Compound  Space group  Case  Method  Atomic volume [Å³ per atom]
WAs₂  C2/m, No. 12  uniaxial [010] strain of +3%  GGA-PBEsol  17